HSE06 hybrid DFT run on zinc-blende GaAs [F-43m], Zn on Ga's site next to a vacancy of As, charge +1, spin 1/2, about Cs symmetry, nucleus: Ga with 4 As at 2.45 to 2.47 Å, 4.03 Å from the atom with the most spin, mean of 2 alike (remark: this charge is never the stable one) finished: ∫(ρ↑ − ρ↓) dV over the atom's Voronoi cell = 0.017 electrons, s-projected spin magnetization within the atom's PAW sphere = 0.004 electrons, site-projected net spin of p character (PAW sphere) = 0.009 electrons, d-orbital spin population in the atom's PAW sphere = 0.002 electrons